Calculated properties

LDA run on Ba3TaNbO8 (space group R3m) (remark: doubtful: it includes the strain energy of another functional's geometry) finished: energy of mixing from Ba3Nb2O8 and Ba3Ta2O8 in the R-3m structure = 0.027 meV/atom